Simulation summary

Calculations on YAgSi2 (Cmcm) with r²SCAN (remark: metallic, and in good metals electrons carry most of the heat) yield a Pugh's ratio B/G of 1.85, a longitudinal acoustic velocity of 5.56 km/s, a transverse acoustic velocity of 3.11 km/s, an average sound velocity of 3.47 km/s, a TD of 389 K and a minimal lattice thermal conductivity (k_min) of 0.93 W/m-K.
Calculations on Ta3SnB2 (P63/mmc) with r²SCAN (remark: metallic, and in good metals electrons carry most of the heat) yield a Pugh's ratio B/G of 1.73, a longitudinal acoustic velocity of 5.20 km/s, a transverse acoustic velocity of 2.97 km/s, an average sound velocity of 3.30 km/s, a TD of 400 K and a minimal lattice thermal conductivity (k_min) of 1.0 W/m-K.
With r²SCAN, we obtain for Cu4FeS4 (I-42m) (remark: metallic, and in good metals electrons carry most of the heat) a Pugh's ratio B/G of 2.45, a longitudinal acoustic velocity of 5.21 km/s, a transverse acoustic velocity of 2.68 km/s, an average sound velocity of 3.00 km/s, a TD of 350 K and a minimal lattice thermal conductivity (k_min) of 0.90 W/m-K.
With r2SCAN+rVV10, we obtain for BaLaCuTe3 (Pnma) a Pugh's ratio B/G of 1.91, a longitudinal acoustic velocity of 3.23 km/s, a transverse acoustic velocity of 1.79 km/s, an average sound velocity of 2.00 km/s, a TD of 185 K and a minimal lattice thermal conductivity (k_min) of 0.37 W/m-K.
With r2SCAN+rVV10, we obtain for La2CuBi4 (P-4m2) (remark: metallic, and in good metals electrons carry most of the heat) a Pugh's ratio B/G of 1.87, a longitudinal acoustic velocity of 3.32 km/s, a transverse acoustic velocity of 1.85 km/s, an average sound velocity of 2.06 km/s, a TD of 199 K and a minimal lattice thermal conductivity (k_min) of 0.41 W/m-K.
With r2SCAN+rVV10, we obtain for BaP2 (Pc) a Pugh's ratio B/G of 1.61, a longitudinal acoustic velocity of 4.11 km/s, a transverse acoustic velocity of 2.40 km/s, an average sound velocity of 2.66 km/s, a TD of 265 K and a minimal lattice thermal conductivity (k_min) of 0.56 W/m-K.
Calculations on Mg2Pd2Si (C2/c) with r²SCAN (remark: metallic, and in good metals electrons carry most of the heat) yield a Pugh's ratio B/G of 3.08, a longitudinal acoustic velocity of 4.72 km/s, a transverse acoustic velocity of 2.25 km/s, an average sound velocity of 2.53 km/s, a TD of 294 K and a minimal lattice thermal conductivity (k_min) of 0.78 W/m-K.
Calculations on MgS (R3m) with r²SCAN yield a Pugh's ratio B/G of 2.83, a longitudinal acoustic velocity of 6.54 km/s, a transverse acoustic velocity of 3.20 km/s, an average sound velocity of 3.60 km/s, a TD of 379 K and a minimal lattice thermal conductivity (k_min) of 0.90 W/m-K.
Calculations on Y4BiSb2As (P2/m) with r2SCAN+rVV10 (remark: metallic, and in good metals electrons carry most of the heat) yield a Pugh's ratio B/G of 1.58, a longitudinal acoustic velocity of 4.43 km/s, a transverse acoustic velocity of 2.60 km/s, an average sound velocity of 2.88 km/s, a TD of 280 K and a minimal lattice thermal conductivity (k_min) of 0.57 W/m-K.
With r2SCAN+rVV10, we obtain for ordered BaTe0.2S0.8 (C2/m) a Pugh's ratio B/G of 1.74, a longitudinal acoustic velocity of 4.06 km/s, a transverse acoustic velocity of 2.32 km/s, an average sound velocity of 2.57 km/s, a TD of 235 K and a minimal lattice thermal conductivity (k_min) of 0.46 W/m-K.
Calculations on CaY2As2 (P4/mbm) with r²SCAN (remark: metallic, and in good metals electrons carry most of the heat) yield a Pugh's ratio B/G of 1.49, a longitudinal acoustic velocity of 5.16 km/s, a transverse acoustic velocity of 3.07 km/s, an average sound velocity of 3.40 km/s, a TD of 349 K and a minimal lattice thermal conductivity (k_min) of 0.75 W/m-K.
With r²SCAN, we obtain for La5Ir2O12 (C2/m) a Pugh's ratio B/G of 2.58, a longitudinal acoustic velocity of 5.44 km/s, a transverse acoustic velocity of 2.75 km/s, an average sound velocity of 3.08 km/s, a TD of 369 K and a minimal lattice thermal conductivity (k_min) of 0.98 W/m-K.